Simulation summary

α-cristobalite SiO2(101) slab bearing 4.9 single silanols (≡Si-OH) per square nanometer of surface, band of the bend of OH bonded to Si (mixed with the motion of the slab's own bonds; the lower in wavenumber of 2 such; one mode per cell) at the reacting site after the step Ru(chd)(CO)3 → Ru(chd)(CO)2* + CO (chd = 1,3-cyclohexadiene), 1.6 nm² cell | rev-vdW-DF2 (remark: not checked against measurements; the product may have lower forms) | IR intensity per cell from the dynamic dipole normal to the surface 12 km/mol